Computed values

crystal, case, method, remark, average length of the bonds undergoing the stretching vibration [Å]
α-cristobalite SiO2(101) surface with 4.9 single silanol groups per nm², "band of the Si-O stretch of O bonded to Si and Y (the lower in wavenumber of 2 such; one mode per cell) at the reacting site after the step Y-O-H* + HfCl4 → Y-O-HfCl3* + HCl (earlier: YCp3 binds at O-H and loses Cp as CpH, then H2O replaces the grafted group's Cp with OH, releasing CpH (twice)), cell covering 1.6 square nanometres", rev-vdW-DF2, "one OH had gained or lost an atom beforehand, which the equation doesn't show; the product may have lower forms", 1.595